Task: estimate the vdW-DF2 result for cubic Mg₂Cd (#225) (remark: without LO-TO splitting).
Answer: highest-frequency Γ mode without LO–TO splitting 189 cm⁻¹

Task: estimate the GFN1-xTB (tight binding) result for Ge3Si (P3m1) (+1.8% shear strain between [1-100] and [0001]) (remark: without LO-TO splitting).
Answer: highest-frequency Γ mode without LO–TO splitting 326 cm⁻¹

Task: estimate the PBEsol+D3(BJ) result for trigonal GaAlBi₂ (#156) (remark: without LO-TO splitting).
Answer: highest-frequency Γ mode without LO–TO splitting 298 cm⁻¹

Q: What does PET-OMAD-S+D3(BJ) (machine-learned potential) give for a sheet of PtTe2 (remark: without LO-TO splitting)?
A: The highest-frequency Γ mode without LO–TO splitting is 193 cm⁻¹.

Q: What does DFT-PBE give for hexagonal Ni₂SSe (#187) (remark: without LO-TO splitting)?
A: The highest-frequency Γ mode without LO–TO splitting is 222 cm⁻¹.

Q: What does PET-OMAD-S (machine-learned potential) give for hexagonal TaMoN₂ (#187) (remark: without LO-TO splitting)?
A: The highest-frequency Γ mode without LO–TO splitting is 576 cm⁻¹.

Task: estimate the DFT-PBEsol result for YBi2O4Cl (P4/mmm) (+0.75% biaxial strain in the (110) plane) (remark: without LO-TO splitting).
Answer: highest-frequency Γ mode without LO–TO splitting 529 cm⁻¹

Q: What does SevenNet-0 (machine-learned potential) give for cubic PtNiSi (#216) (remark: without LO-TO splitting)?
A: The highest-frequency Γ mode without LO–TO splitting is 333 cm⁻¹.